Calculated properties

When a dilute Re solute in monoclinic Fe$_{3}$Ir$_{2}$ [C2/m, #12] is calculated with r2SCAN meta-GGA, the dilute heat of solution of Re is 0.19 eV, the enthalpy of dissolution per Re atom at saturation is 0.55 eV and the V(cell with one Re solute) − V(pristine cell) is 2.9 Å3.
We ran r2SCAN meta-GGA on a dilute Re solute in rhombohedral HfZr$_{3}$N$_{4}$ [R$\bar{3}$m, #166] and found that its dilute heat of solution of Re is 2.01 eV, its enthalpy of dissolution per Re atom at saturation is 2.01 eV and its V(cell with one Re solute) − V(pristine cell) is -3.4 Å3.
When a dilute Re solute in monoclinic Ti$_{2}$GeSi [P2$_{1}$/m, #11] is calculated with r2SCAN meta-GGA, the dilute heat of solution of Re is 0.73 eV, the enthalpy of dissolution per Re atom at saturation is 1.52 eV and the V(cell with one Re solute) − V(pristine cell) is -3.3 Å3.
We ran r2SCAN meta-GGA on a dilute Re solute in orthorhombic YZr$_{4}$N$_{6}$ [Cmcm, #63] and found that its dilute heat of solution of Re is 1.46 eV, its enthalpy of dissolution per Re atom at saturation is 1.46 eV and its V(cell with one Re solute) − V(pristine cell) is -6.7 Å3.